compound  system  theory  remark  result
amorphous InGaZnO4 generated with a cooling rate of 270 K/ps  Ga atom (bonded to 4 O; 3.58 Å from the defect) at an O vacancy (charge 0; the missing O was bonded to 1 In and 2 Zn; nearest metals Zn at 1.7 Å, Zn at 1.7 Å, In at 2.5 Å, Ga at 3.6 Å and Zn at 3.6 Å)  r²SCAN  such values missed their lab check; a learned potential made the glass  nuclear quadrupole coupling constant C_Q of ⁷¹Ga -9.2 MHz; quadrupolar asymmetry 0.60
(0001)-oriented α-quartz (SiO2) with 9.7 × 10¹⁴ geminal surface hydroxyls per cm²  etch step (*O)2SiF2 + FNO(g) → (*O)SiF3 + *ONO (FNO breaking the Si-O back bond), 1.44 nm² surface cell  HSE06-D3(BJ)//r2SCAN+rVV10 with a CCSD(T) cluster correction  not checked against measurements  initial-state adsorption energy E_ad (negative for binding) -0.35 eV; product energy relative to the separated reactants 0.51 eV